Within r²SCAN, a CuPt4Co3(110) slab (space group P4/mmm) (9.5 Å thick) is found to have a mean distance to the closest neighbouring atom of 2.614 Å, a geometric slab thickness excluding atomic radii of 7.684 Å and a shortest interatomic distance of 2.585 Å. A neutral N interstitial in TiTe (space group P4/nmm) (32-atom cell) was studied in r2SCAN+D3(BJ), where its density of states within about 0.4 eV of the Fermi energy equals 0.640 states/eV per atom. Within r²SCAN, an Al3Ru6Nb2Ti(001) slab (space group Immm) (12.9 Å thick) is found to have a mean distance to the closest neighbouring atom of 2.596 Å, a geometric slab thickness excluding atomic radii of 10.89 Å and a shortest interatomic distance of 2.526 Å. PtLaAs (space group I41md) was studied in TM (remark: doubtful: it includes the strain energy of another functional's geometry), where its ΔEf equals -1.3 eV atom⁻¹.